## cubic gallium arsenide (space group F-43m, cubic), S_As at the As core of the perfect 60° dislocation, Burgers vector 1/2⟨110⟩, line along ⟨110⟩, glide plane (111), core structure: glide set, with a 5/7 ring and a single period, one defect per 16.0 Å of line
r²SCAN results
d_min(S–X) in bulk, X = any neighboring atom, charge state +1: 2.49 Å
net charge on the sulfur atom from Löwdin population analysis, for the bulk defect with total charge +1: -0.10 e

## H-covered Al(111) at a coverage of 21.8 H atoms/nm², starting from the clean surface, 0.83 nm² cell
r2SCAN+rVV10 results
remark: a rebuilt layer, which a real surface needn't reach
mean QTAIM (Bader) atomic charge of added H bonded to 2 Al: -0.82 e
mean H-Al bond length for added H bonded to 2 Al: 1.760 Å

## Si dangling bond (backed by two Si and one O) with added H near the interface of HfO2/SiO2 on Si(001) (model 2), 0.6 Å into the Si from interface 4, the lower (001) face of Si against SiO2
r²SCAN results
remark: one site in one model; a lower structure may be missing; the same calculation in HSE06 missed its lab check
E_bind (EF at Si VBM, relative to interstitial H at 6.5 Å depth in Si, positive = bound): 2.38 eV
energy required to move the bound H to an interstitial site 6.5 Å into the Si when the Fermi level lies at mid-gap of Si: 2.75 eV
Eb (relative to H_i at 6.5 Å depth in Si, EF = EC of Si, positive if bound): 2.69 eV

## the reaction Rh(EtCp)(cod)* → Rh(cyclo[C(CHCH3)CHCHCHCH])(cod)* + H* on Rh(111), cod: 1,5-cyclooctadiene
optB88-vdW//rev-vdW-DF2 results
remark: this method puts whole depositions too far uphill
reaction energy with each species adsorbed separately: -1.77 eV

## gaseous LuCl3, name: lutetium trichloride
ωB97M-V//ωB97X-D3(BJ) results
energy change of the cation on relaxation from the neutral geometry: -0.81 eV
negative-ion energy change on relaxing from the neutral's geometry: -0.13 eV

## alpha-Ti (space group P63/mmc), Ni on Ti's site
GGA-PBEsol results
remark: this method missed its lab check
lowest eigenvalue of the elastic dipole tensor (positive for lattice expansion): -6.8 eV
middle principal value of the elastic dipole tensor Pij (positive = expands the crystal): -5.7 eV
maximum eigenvalue of the elastic dipole tensor Pij (positive = expansive): -5.7 eV

## polar Pca2₁ phase of ZrO2 with 6.25 cat.% Gd and compensating vacancies on 1.56% of O sites, stress-free, one quasi-random Zr30Gd2O63 cell, single domain, axis 1 the long one and 3 along the polarization as counted from fluorite
GGA-PBEsol results
remark: not checked against measurements
stiffness coefficient C11: 344 GPa
stiffness coefficient C22: 366 GPa
stiffness coefficient C33: 368 GPa
stiffness coefficient C23: 131 GPa
stiffness coefficient C13: 117 GPa
stiffness coefficient C12: 145 GPa

## 4H-silicon carbide, defect pair of titanium on the silicon site and a silicon-on-carbon antisite defect, 4H polytype, charge -1, Cs but nearly C3v symmetry, atom: the defect's Si, with 3 Si and 1 Ti as neighbours
HSE06 at r2SCAN's lattice results
highest single-atom vibrational wavenumber with all other atoms frozen: 476 cm^-1

## tetrahydrofuran adsorbed on hydroxylated α-Al2O3(0001), with 15.3 bridging OH per nm², coverage 0.73 per nm², intact
RPBE-D3//r2SCAN+rVV10 results
remark: not checked against measurements
E_slab+ads − E_slab − E_ads,free: -0.68 eV

## orthorhombic titanium disilicide (space group Fddd, orthorhombic), freestanding NW (wire axis ∥ [010], D = 0.95 nm), with a the shortest axis and c the longest, 42 atoms per repeat, as Ti14Si28
PBEsol on rescaled r2SCAN geometries results
remark: not checked against measurements; partly reconstructed from the ideal cut
excess energy with respect to bulk at 0 K: 0.772 eV/atom
excess energy normalized by the nominal surface area at 0 K: 2.12 J m⁻²

## low-density amorphous InGaZnO4 (5.24 g/cm³), Zn atom (bonded to 5 O; 3.54 Å from the defect) at interstitial H (charge -1; as H on metal; nearest metals Zn at 1.6 Å, Zn at 1.7 Å, Ga at 2.7 Å, Zn at 3.1 Å and In at 3.1 Å)
r²SCAN results
remark: such values missed their lab check; a learned potential made the glass; usually not the lowest form at this charge
C_Q(⁶⁷Zn): -21.1 MHz
quadrupole asymmetry parameter η: 0.74

## hexagonal Ni2 Sb1 Te2 (space group P63/mmc, hexagonal), r2SCAN structure
r2SCAN with spin–orbit coupling + Boltzmann transport with a constant relaxation time results
remark: the same calculation in r2SCAN missed its lab check on Hall coefficients for a constant mean free path; without dispersion, so weakly bound layers or chains may lie too far apart; a component's sign depends on the scattering that is assumed; so anisotropic that a polycrystal's value can lie far from the mean
ordinary Hall coefficient R0 at 295 K in a weak field parallel to a (negative for electron-like carriers): 0.711 ×10⁻¹⁰ m³/C
low-field ordinary RH (295 K, H ∥ c): 5.76 ×10⁻¹⁰ m³/C
direction-averaged ordinary low-field Hall coefficient RH at 295 K (negative for electrons): 2.40 ×10⁻¹⁰ m³/C